Calculated properties

[r²SCAN on r²SCAN+rVV10 geometries] substrate-free ZrO2 film with a thickness of 6 cation layers, cut parallel to the (111) plane of the polar Pca21 crystal, polarization along c, 1 OH⁻ added on the face P points toward and 1 H⁺ on the face it points away from, 2 Y replacing Zr with 1 O vacancy per 46 Å² cell, dopants in the first cation layer of the face P points away from (remark: not checked against measurements; includes a lasting rearrangement of the host; sensitive to the arrangement of H): vacuum-level offset of the doped film minus that of the undoped film (positively polarized surface relative to negatively polarized surface) = 0.71 eV
[DFT-r2SCAN] In-Ga-Zn oxide (amorphous, 4:1:1 metal atomic ratio), O atom (bonded to 2 In and 1 Ga; 2.54 Å from the defect) at an O vacancy holding one H (charge -1; as H on metal; the missing O was bonded to 2 In, 1 Ga and 1 Zn; nearest metals In at 1.7 Å, Ga at 1.8 Å, Zn at 2.3 Å, In at 2.5 Å and Zn at 3.8 Å) (remark: not checked against measurements; a learned potential made the glass; metals trap two of the electrons, and in HSE06 such forms are almost never as stable as charge +1; without the cell's charged background, about 0.2 eV higher per unit of positive charge; with the core hole its sign may differ): O 1s binding energy shift without final-state effects, relative to the O average in the defect-free film = -0.10 eV, initial-state O 1s core-level binding energy shift relative to the same atom in the defect-free structure = 0.07 eV
[DFT-PBEsol] a-SiO2 surface at a coverage of 4.1 OH/nm², band of the bend of OH bonded to Si (the higher in wavenumber of 2 such; one mode per cell) at the reacting site after the step O-H* + SiMe3Cl → O-SiMe3* + HCl, computational cell 1.5 nm² in area (remark: not checked against measurements; one small patch, and a learned potential made the glass; the product may have lower forms; rough, from few k-points): in-plane IR intensity per cell (x + y) = 46 km/mol
[rev-vdW-DF2] bond scission in adsorbed SiI2CH3 yielding SiICH3* + I* on the Si/Ti-terminated (131) plane of the C54 polymorph of TiSi2 (Miller indices for a < b < c) (remark: this method missed its lab check): activation energy from the adsorbed reactant = 0.02 eV
[r²SCAN+rVV10] Ir(111), with a quarter layer of O in fcc hollows (2×2), band of the symmetric Pt-C stretch of CH3 bonded to Pt (one mode per cell) at the reacting site after the step Pt(MeCp)Me3 → C9H15Pt* + H* (Pt(MeCp)Me3 dissociates at a C-H bond of the ring's methyl), 1.0 nm² cell (remark: not checked against measurements; the product may have lower forms): per-cell infrared absorption intensity for light polarized normal to the surface = 4.9 km/mol
[DFT-r2SCAN] In-Ga-Zn oxide (amorphous, 1:3:6 metal atomic ratio), O atom (bonded to 2 In and 2 Zn; 2.85 Å from the defect) at an O vacancy (charge 0; the missing O was bonded to 3 In and 1 Zn; nearest metals In at 2.0 Å, Zn at 2.4 Å, In at 2.5 Å, In at 2.5 Å and In at 3.0 Å) (remark: such values missed their lab check; a learned potential made the glass; it may ionize in a larger cell): oxygen-17 quadrupolar coupling C_Q = 2.72 MHz, quadrupolar asymmetry parameter η_Q = 0.66
[LAK on r²SCAN geometries] In-Ga-Zn oxide (amorphous, 1:1:2 metal atomic ratio), O atom (bonded to 2 In and 1 Zn; to 2 In and 2 Zn without the defect; 2.91 Å from the defect) at an O vacancy holding one H (charge -1; as H on metal; the missing O was bonded to 1 In, 1 Ga and 2 Zn; nearest metals In at 1.6 Å, Ga at 1.6 Å, Zn at 2.5 Å, Ga at 2.9 Å and Zn at 2.9 Å) (remark: such values missed their lab check; a learned potential made the glass; metals trap two of the electrons, and in HSE06 such forms are almost never as stable as charge +1): oxygen-17 quadrupolar coupling C_Q = -4.56 MHz
[r²SCAN on r²SCAN+rVV10 geometries] bare m-HfO2(001) surface, C atom (bonded to 3 H and Ga; one of 2 alike) of intact adsorbed GaMe3, at a coverage of 0.95/nm² (remark: the surface is metastable, as it has a lower form): Q_Bader of C (ground state) = -0.41 e, Bader charge on C in the core-hole state, including the charge of the hole = -1.23 e, extra electrons in the adsorbate's Bader volumes with the core hole relative to the ground state (overestimate of charge transfer) = 0.14
[HSE06 on r²SCAN geometries] In-Ga-Zn oxide (amorphous, 1:4:1 metal atomic ratio), O atom (bonded to 2 Ga and 2 Zn; 3.67 Å from the defect) at an O vacancy holding one H (charge +1; as H on metal; the missing O was bonded to 3 Ga and 1 Zn; nearest metals Ga at 1.8 Å, Ga at 2.0 Å, Ga at 2.4 Å, Zn at 2.6 Å and Ga at 3.6 Å) (remark: such values missed their lab check; a learned potential made the glass): oxygen-17 quadrupolar coupling C_Q = -2.23 MHz
[rev-vdW-DF2] bare rutile GeO2(110), ordered monolayer of the phosphonic acid C6H7O3P (R-PO(OH)2 → RPO3H* + H*, R = phenyl, H* on a surface anion), 2.8 molecules per nm², 1 per cell (remark: sensitive to the slab's thickness): average number of molecule–surface bonds = 2 per molecule, average O–Ge bond length (molecule–surface) = 1.97 Å
[HISS] anatase (titania), Co_Ti, overall spin moment 3 μB when the defect charge is 0, 4 μB when it is -1, metastable arrangement when it is 0 (remark: the same atoms are lower as another defect; the carrier changes its orbital on the way; the host also self-traps holes; from an extrapolated curve; such barriers missed their lab check, and real ones can be far lower): hole capture barrier E_b (classical, CCD, initial charge state q = -1) = 0.00 eV
[DFT-HSE06] rhombohedral YOF [R-3m], Ag on Y's site (remark: less sure for a partly filled d or f shell; the carriers may be the host's own; a charge may not be stable; the host's gap may be too narrow): transition level ε(2+/0) measured from the VBM = 1.30 eV, transition level ε(2+/0) measured down from the CBM = 5.34 eV
[LAK on r²SCAN geometries] amorphous InGaZnO4 of low density (4.75 g/cm³), Zn atom (neighbours O at 1.85, 1.88 and 1.89 Å; nearest metal Zn at 2.73 Å; 2.55 Å from the defect) at an O vacancy with two H 3.0 Å away (charge +1; as H2; the missing O was bonded to 1 Ga and 2 Zn; the metals nearest to the vacant site are Ga at 1.8 Å, Zn at 2.6 Å, Zn at 2.8 Å, In at 3.1 Å and Ga at 3.7 Å) (remark: not checked against measurements; a learned potential made the glass; the structure isn't a minimum in HSE06; the isotropic part lacks core polarization; this form is never the stable one in HSE06): isotropic value of the ⁶⁷Zn hyperfine A tensor = -7.2 MHz, smallest-magnitude ⁶⁷Zn A-tensor principal component = -4.4 MHz, intermediate-magnitude ⁶⁷Zn A-tensor principal component = -7.5 MHz, zinc-67 principal hyperfine parameter A of largest magnitude = -9.9 MHz
[CCSD(T)//ωB97X-D3(BJ)] homogeneous gas reaction in which RuHF4 and BH3 swap ligands to yield RuH2F3 and BH2F (remark: not checked against measurements; a species has a lower, rearranged form; a species is a high-lying doublet, not what would really form): ΔH_rxn at 298 K = -58.3 kJ/mol
[r²SCAN+rVV10] bare Mo(110), band of the in-plane vibration of H bonded to three Mo (mixed with the up-and-down vibration of H bonded to three Mo; the higher in wavenumber of 2 such; one mode per cell) at the reacting site after the step N2H4 → NHNH2* + H* (N2H4 dissociates at a bond to H), 1.1 nm² cell (remark: not checked against measurements; the product may have lower forms): per-cell infrared absorption intensity for light polarized normal to the surface = 0.4 km/mol
[ωB97M-V//ωB97X-D3(BJ)] gaseous WH2(CH3C(O)O)Cp: ground-state spin degeneracy 2S+1 = 1